DFT results

a Si dangling bond (backed by two Si and one O) near the interface of HfO2/SiO2 on Si(001), 0.5 Å into the Si from interface 4, the lower (001) face of Si against SiO2, total charge 0, reaction: Si-H + H2O → Si-OH + H2 / r2SCAN + harmonic transition-state theory (remark: one path at one site in one model; more than one step, with one saddle converged; the products have a lower arrangement; only H's modes are counted; no tunnelling; not checked against measurements) / H/D KIE for the reverse step at 125 °C: 2.2 / H/D KIE for the reverse step at 400 °C: 2.0